Computed values

formula & symmetry & theory & remark & alloy formation enthalpy from the P4/mmm parent compounds Ti$_{2}$WCo and Ti$_{2}$WNi [meV per atom] \\
\hline
Ti-W-Co-Ni compound Ti$_{6}$W$_{3}$CoNi$_{2}$ & Cmmm, no. 65 & r2SCAN & doubtful: a missing or small moment may come from starting with too little spin, or none & 14.35 \\
Ti-W-Co-Ni compound Ti$_{6}$W$_{3}$Co$_{2}$Ni & Cmmm, no. 65 & r2SCAN & doubtful: a missing or small moment may come from starting with too little spin, or none & 28.46 \\